{"formula": "Tl", "sg": "P63/mmc", "case": "(11-23) surface", "experiment": "Tl (phase not stated): mean surface energy 0.562 J/m² (525 to 559 K)", "xc": "r2SCAN+rVV10", "γ_surf [J m⁻²]": 0.56}
{"formula": "Ba₂ZnTeO₆", "sg": "C2/m", "xc": "r2SCAN meta-GGA", "formation energy per atom [eV atom⁻¹]": -2.21}
{"formula": "ZnGaPbBi₃(015) surface", "sg": "Imm2", "xc": "r2SCAN+rVV10", "γ_surf [J m⁻²]": 0.46}
{"formula": "CeCoSi", "sg": "P4/nmm", "xc": "r2SCAN meta-GGA", "mean energy for a set of vacant lattice sites [eV]": 2.25}
{"formula": "ZrSnO₄", "sg": "Cmmm", "case": "element: O", "xc": "r2SCAN, with a core hole", "mean EB(O 1s) with the core hole included [eV]": 528.26, "site-to-site spread in O 1s binding energy (max − min) [eV]": 0.01}
{"formula": "Al₂WO₆", "sg": "P3̄1m", "xc": "r2SCAN+U", "mass density [g cm⁻³]": 6.62, "energy relative to the most stable decomposition products [meV/atom]": 27}
{"formula": "Y17NiZr6O36", "sg": "P1", "xc": "r2SCAN meta-GGA", "mass density [g cm⁻³]": 5.15, "energy relative to the most stable decomposition products [meV/atom]": 107, "atomization energy per atom [eV atom⁻¹]": 7.17}
{"formula": "Sb4SiSe4", "sg": "P-3m1", "xc": "r2SCAN+rVV10", "magnetization M [μB/atom]": 0.00}
{"formula": "spinel Ag₂MoO₄", "experiment": "formation enthalpy -840.6 kJ/mol, or -1.245 eV/atom (298.15 K)", "xc": "r2SCAN+rVV10", "formation energy per atom [eV atom⁻¹]": -1.32}
{"formula": "Rh₂MnAl", "sg": "Fm3̄m", "xc": "r2SCAN meta-GGA", "atomic volume [Å³/atom]": 13.6}
{"formula": "alacranite (As8S9)", "sg": "P2/c", "case": "Ge on As's site", "xc": "the study of a defect (r2SCAN+rVV10, against HSE06's band edges)", "mid-gap defect formation energy in the most favourable chemical-potential limit [eV]": 0.88}
{"formula": "Li₄Mn₃Fe₃Nb₂O₁₆", "sg": "P1", "xc": "HSE06 hybrid DFT", "calculated Eg (direct) [eV]": 2.62}